r²SCAN+rVV10 predicts that WCl6 on the bare NiAl(110) surface (coverage 1.08 per nm², intact) (remark: this method missed its lab check; partly dissociated, with a bond stretched by over 18%; at best metastable, as a reacted form is lower in r2SCAN+rVV10) has an electronic adsorption energy ΔE_ads, exothermic negative of -2.57 eV.